Simulation summary

Fe2AlGe (Pm-3m, no. 221), Ga on the Ge site (site 1 of 2), 1 in 8 / PBEsol+DMFT / highest long-lived on-site d-electron moment in the paramagnetic (PM) phase: 0.383 μB / largest equal-time local magnetic moment of any d shell: 1.690 μB
CuAgBiO4 (P-1) / PBEsol+DMFT / highest long-lived on-site d-electron moment in the paramagnetic (PM) phase: 0.573 μB / largest equal-time local magnetic moment of any d shell: 0.843 μB
Pd2Ni (I4/mmm), (001) surface, 16.3 Å film / PBEsol+DMFT / highest long-lived on-site d-electron moment in the paramagnetic (PM) phase: 0.720 μB / largest equal-time local magnetic moment of any d shell: 1.063 μB / ratio of the quasiparticle effective mass to the band mass: 2.138
Mn2CoAl (F-43m, no. 216) / PBEsol+DMFT / highest long-lived on-site d-electron moment in the paramagnetic (PM) phase: 3.171 μB / largest equal-time local magnetic moment of any d shell: 3.424 μB
Y2V2O7 (Fd-3m, no. 227) / PBEsol+DMFT / highest long-lived on-site d-electron moment in the paramagnetic (PM) phase: 0.985 μB / largest equal-time local magnetic moment of any d shell: 1.523 μB
Ni2AuZn (P4/mmm, no. 123) / PBEsol+DMFT / highest long-lived on-site d-electron moment in the paramagnetic (PM) phase: 0.244 μB / largest equal-time local magnetic moment of any d shell: 0.975 μB / ratio of the quasiparticle effective mass to the band mass: 2.012
Hf6FeSe2 (P31m, no. 157) / PBEsol+DMFT / highest long-lived on-site d-electron moment in the paramagnetic (PM) phase: 0.223 μB / largest equal-time local magnetic moment of any d shell: 1.739 μB
Ti2Ni (Fd-3m), In substituting for Ti (6-fold site), 1 in 16 / PBEsol+DMFT / highest long-lived on-site d-electron moment in the paramagnetic (PM) phase: 0.266 μB / largest equal-time local magnetic moment of any d shell: 1.675 μB
gamma-PdCl2 (P21/c, no. 14), two-dimensional crystal, 1 layer / PBEsol+DMFT / highest long-lived on-site d-electron moment in the paramagnetic (PM) phase: 0.000 μB / largest equal-time local magnetic moment of any d shell: 0.834 μB
Co2Pt6Ni (Fmmm), neutral Pt vacancy (next to 3 Co, 1 Ni and 8 Pt), 27-atom cell / PBEsol+DMFT / highest long-lived on-site d-electron moment in the paramagnetic (PM) phase: 1.702 μB / largest equal-time local magnetic moment of any d shell: 1.972 μB
Ta8CrMo11C8N12 (P3m1, no. 156) / PBEsol+DMFT / highest long-lived on-site d-electron moment in the paramagnetic (PM) phase: 0.317 μB / largest equal-time local magnetic moment of any d shell: 1.976 μB
Ti3W2Zn, (110) slab, about 9 Å thick / PBEsol+DMFT / highest long-lived on-site d-electron moment in the paramagnetic (PM) phase: 0.281 μB / largest equal-time local magnetic moment of any d shell: 1.683 μB / ratio of the quasiparticle effective mass to the band mass: 1.121
Co3CuAl2 (P4mm, no. 99), neutral Cu vacancy, 24-atom cell / PBEsol+DMFT / highest long-lived on-site d-electron moment in the paramagnetic (PM) phase: 0.657 μB / largest equal-time local magnetic moment of any d shell: 1.515 μB
(100)-oriented TaCo2Al5 surface (I4/mmm, no. 139), 5.8 Å film / PBEsol+DMFT / highest long-lived on-site d-electron moment in the paramagnetic (PM) phase: 0.556 μB / largest equal-time local magnetic moment of any d shell: 1.427 μB / ratio of the quasiparticle effective mass to the band mass: 1.647
(11-20)-oriented CoPd3 surface (R-3m, no. 166), 5.4 Å film / PBEsol+DMFT / highest long-lived on-site d-electron moment in the paramagnetic (PM) phase: 1.903 μB / largest equal-time local magnetic moment of any d shell: 2.043 μB
LiNbO2 (P63/mmc), Ta substituting for Li, 1 in 8 / PBEsol+DMFT / highest long-lived on-site d-electron moment in the paramagnetic (PM) phase: 0.092 μB / largest equal-time local magnetic moment of any d shell: 1.534 μB